First-principles data

Al4 Fe1 La1 in Pmma | DFT (r2SCAN) | volume: 18.5 A^3/atom
Am1 Ba4 Ir3 O12 in C2/m | hybrid DFT (HSE06) | calculated band gap: 0.12 eV